Computed values

formula  system  method  remark  max. F restoring force [eV/Å]  outward normal displacement of F at peak force [angstrom]  angle between the flight direction and the surface normal as the F comes clear [°]  lateral translational energy of F upon detachment from the surface [eV]  slab kinetic energy at the moment of F escape [eV]  max atomic displacement (slab atoms, at the time of F escape) [angstrom]
AlN(0001) carrying 3 F per 4 outermost Al  recoil ejection of F from the surface, individual trajectory of fluorine recoiling perpendicularly outward from 0.49 Å below the slab's highest atom, initial kinetic energy 8.005 eV, 2 F–Al bonds to the surface, 0 K, 1.00 nm² cell  r²SCAN molecular dynamics  the fragment may still share charge with the slab where its flight was stopped  3.37  0.72  6  0.02  0.34  0.24
(111) face of silicon with F at a coverage of 0.9 nm⁻² substituting for Cl in an original termination of one Cl per outermost atom  recoil ejection of F from the surface, single trajectory, F bonded to 1 surface Si atom and 0.46 Å lower than the highest atom, given 6.7 eV of kinetic energy along the outward normal, 1.15 nm² supercell, T = 0 K  r²SCAN molecular dynamics  -  4.23  0.45  1  0.00  0.25  0.52